## Pd2AuZn5 in I4/mmm
DFT-r2SCAN results
average atomic basin volume of palladium from Bader analysis: 16.7 Å^3
average atomic basin volume of gold from Bader analysis: 21.2 Å^3
average atomic basin volume of zinc from Bader analysis: 12.3 Å^3

## Na4CaCl6 in Cmcm
r2SCAN shifted to the HSE06 gap results
optical absorption edge at 1 μm⁻¹ (direct transitions only): 6.43 eV
calculated absorption edge offset above Eg: 0.01 eV
optical absorption edge at 10 μm⁻¹ (direct transitions only): 7.20 eV
coefficient of direct absorption for 589 nm light: 0.00 per μm
theoretical maximum power conversion efficiency of a 0.5 μm thick solar cell from direct absorption: 0.0 %

## C12H24Al2F12N24Zn3 in R-3
DFT-r2SCAN results
r2SCAN band gap before spin-orbit correction: 4.59 eV

## Cs3Sn2Cl7 in I4/mmm
r2SCAN + spin-orbit coupling results
hole-band spin splitting: 0.00 meV
valence-band spin-splitting coefficient α: 0.00 eV Å
SOC-induced conduction-band spin splitting: 0.00 meV
spin-splitting coefficient α for conduction electrons: 0.00 eV Å

## Ca2Mg(BO3)2 in C2/m
DFT-r2SCAN results
crystal density: 3.24 g/cm³

## Pb2CrO5 in C2/m
DFT-r2SCAN results
average Pb Bader charge: 1.46 e
average Cr Bader charge: 2.17 e
average O Bader charge: -1.02 e

## KYbP2O7 in P21/c
r2SCAN shifted to the HSE06 gap results
principal refractive index at 589 nm (10° from a): 1.51
index of refraction at 589 nm for light polarized 28° from the c-axis: 1.52
refractive index at 589 nm for light polarized along b: 1.52

## RbSbSeO6 in P312
DFT-r2SCAN results
average volume per atom: 16 Å^3/atom

## C10H12N2O2 in P21
r2SCAN+rVV10 results
n(N 2p) per atom summed over filled states: 3.4
N 2p-band center vs. VBM (occupied states): -4.32 eV

## AuCrSe4 in P2/m
r2SCAN shifted to the HSE06 gap results
calculated absorption edge offset above Eg: 0.81 eV
optical absorption edge at 10 μm⁻¹ (direct transitions only): 1.91 eV
coefficient of direct absorption for 589 nm light: 24 per μm
theoretical maximum power conversion efficiency of a 0.5 μm thick solar cell from direct absorption: 9.3 %

## W3MoTe2Se6 in P-6m2
r2SCAN+rVV10 results
average volume per atom: 22 Å^3/atom

## C4H4N4Cl2 in P2_1/c
r2SCAN+rVV10 results
calculated E_gap: 2.1 eV

## Sc6InP2S3 in C2/m
DFT-r2SCAN results
absorption cross section per unit volume of a small sphere in water from 400 to 700 nm: 22 μm²/μm³
absorption cross section per unit volume of a small sphere in water from 700 to 1350 nm: 9.0 μm²/μm³

## CdThF6 in Fm-3m
r2SCAN shifted to the HSE06 gap results
optical absorption edge at 10 μm⁻¹ (direct transitions only): 9.14 eV
coefficient of direct absorption for 589 nm light: 0.00 per μm
theoretical maximum power conversion efficiency of a 0.5 μm thick solar cell from direct absorption: 0.0 %

## PtAg3 in Pm-3m
DFT-r2SCAN results
average Pt Bader charge: -0.47 e
average Ag Bader charge: 0.16 e

## CsNaZnBr4 in P2_1/m
r2SCAN+rVV10 shifted to the HSE06 gap results
static refractive index n(0): 1.75
ε_inf: 3.06
RI at 589 nm: 1.78
birefringence Δn at long wavelengths: 0.018
birefringence at 589 nm: 0.018
Abbe number Vd: 34